Fe4Ni, (100) film, about 12 Å thick ({211} on the underlying cubic axes) by PBEsol -> work function Φ 4.25 eV
HfTiSi₂, (100)-oriented film, about 7 Å thick (on the ordered crystal's own axes), with Nb for the outermost Ti by revPBE -> work function Φ 3.57 eV